{"formula": "SiH4* dissociation into SiH3* + H* on the Mo(110) surface at an acac coverage of 1.7 nm⁻²", "case": "1.75 nm² cell, acac: acetylacetonate", "xc": "optB88-vdW//rev-vdW-DF2", "remark": "the same calculation in rev-vdW-DF2 missed its lab check on clean surfaces' barriers; an adsorbed state may be short-lived; the search may have missed a lower arrangement of the layer; no saddle, as the path falls straight to the products; the top lies below the separated reactants or products", "E_max(proposed path) − E(separately adsorbed products) [eV]": 0.59}
{"formula": "bare monoclinic HfO2(001)", "case": "N atom (bonded to 2 C and Si, and to Hf of the surface) of intact adsorbed SiMe3(NMe2), coverage 0.95 per nm²", "xc": "r²SCAN ΔSCF on r²SCAN+rVV10 geometries", "remark": "not checked against measurements; the surface is metastable, as it has a lower form; a bond of the surface opens", "XPS chemical shift of N 1s with respect to N bonded to 2 C and one Si in gaseous (dimethylamino)trimethylsilane [eV]": 1.28, "initial-state N 1s CLS (ref.: N bonded to 2 C and Si in gas-phase DMATMS) [eV]": 2.68, "screening part of the nitrogen 1s core-level shift measured from N with 2 C and one Si as bonded neighbours in SiMe3(NMe2) vapour [eV]": -1.40}
{"formula": "amorphous InGaZnO_x (In/Ga/Zn molar ratio 1/4/1)", "case": "O atom (bonded to 3 Ga at 1.80 to 2.08 Å), sample 7, generated by quenching, no defect introduced", "xc": "LAK on r²SCAN geometries", "remark": "such values missed their lab check; a learned potential made the glass", "C_Q(¹⁷O) [MHz]": 4.20}
{"formula": "bimolecular gas-phase exchange SiHI2CH3 + Al(CH3)3 → SiI2(CH3)2 + AlH(CH3)2", "xc": "PBE0-D3(BJ)//ωB97X-D3(BJ)", "remark": "not checked against measurements", "molar reaction enthalpy ΔrH at T = 298 K [kJ/mol]": -12.7}
{"formula": "GeO2 layer on the (001) surface of germanium", "case": "O atom (bonded to 2 Ge at 1.76 Å with an angle of 136°; 3.5 Å from the defect's centre; 0.9 Å into the amorphous GeO2 from the interface) at a Ge dangling bond (backed by three Ge) (charge 0; spin moment 1 μB; 1.5 Å into the Ge from the interface) in a stack", "xc": "r²SCAN ΔSCF on HSE06 geometries", "remark": "atoms' shifts narrowly missed their lab check; one small model of the interface; the mean of any spin-split line", "O 1s core-electron binding energy shift (ΔCEBE), zeroed at the interior average of the amorphous GeO2 film without the defect [eV]": -1.01}
{"formula": "amorphous In-Ga-Zn oxide (In:Ga:Zn = 2:1:2)", "case": "In atom (neighbours O at 2.02, 2.11, 2.14 and 2.23 Å; nearest metal Ga at 2.95 Å; 2.4 Å from the defect) at an O vacancy (charge +2; the missing O was bonded to 2 In and 1 Ga; nearest metals Ga at 2.0 Å, In at 2.4 Å, In at 2.4 Å, Zn at 3.1 Å and Ga at 3.3 Å)", "xc": "HSE06 ΔSCF on r²SCAN geometries", "remark": "not checked against measurements; a learned potential made the glass; without the cell's charged background, about 0.2 eV higher per unit of positive charge", "In 3d XPS binding energy shift vs. the mean over In atoms in the defect-free film [eV]": 1.04}
{"formula": "hydrogenated amorphous silicon carbide (SiC:H) with 42% H (modelled as Si40C44H60)", "case": "reaction Si-C + HCl → Si-Cl + H-C of one molecule with one Si-C bond, at one 1.9 Å bond picked for a low transition state, with the attacked Si bonded to 4 C, and the leaving C to 4 Si at angles of 84°, 104° and 136° to the bond", "xc": "PBE0-D3(BJ) on r²SCAN+rVV10 geometries", "remark": "barely checked against measurements; the glass is a bond-switching model; probably about 0.2 eV too low, to judge by coupled cluster on molecules; the highest of 2 saddles", "ΔE‡ (relative to the separated gas molecule and glass) [eV]": 0.46, "reaction barrier measured from the molecule's most stable state beside the bond [eV]": 0.71}
{"formula": "wurtzite AlN", "sg": "P63mc", "case": "Ir dopant on an Al site (IrAl), orientation-averaged, defect charge -1, spin moment 3 μB, concentration 1·10²⁰ cm⁻³, neglecting scattering by free electrons and holes", "xc": "HSE06 (partly with r²SCAN force constants) + T-matrix and Boltzmann transport", "remark": "the same calculation in r2SCAN missed its lab check on dopants that give free carriers; leaves out scattering by the defect's spin or reorientation", "phonon thermal conductivity at 300 K with the defect's mass mismatch but unchanged force constants [W/(m K)]": 120}